Computed values

Ta3VGa4 (Cm) by HSE06 (remark: doubtful: the cell and its end members may not have kept one structure) → mixing enthalpy with respect to Cmcm TaGa and Cmcm VGa 42.32 meV per atom